DFT results

Task: estimate the r2SCAN-D4//PBE0-D3(BJ) result for the gas-phase reaction Rh(Me-amd)(CO)2 + H2 → RhH(CO)2 + HMe-amd (Me-amd: N,N'-dimethylacetamidinato) (remark: not checked against measurements; the saddle lies below the separated products; a lower saddle may have been missed; oxidative addition wasn't searched).
Answer: one-step enthalpic barrier at 298 K, measured from the isolated reactants 68.8 kJ mol⁻¹